Q: What does r²SCAN give for an O atom (bonded to 1 Ga and 2 Zn at 1.80 to 1.91 Å) in non-crystalline InGaZnO4 formed by cooling at 3 kelvin per picosecond (pristine, quenched model 2) (remark: such values missed their lab check; a learned potential made the glass)?
A: The quadrupole coupling C_Q of ¹⁷O is 5.69 MHz and the field-gradient asymmetry η is 0.33.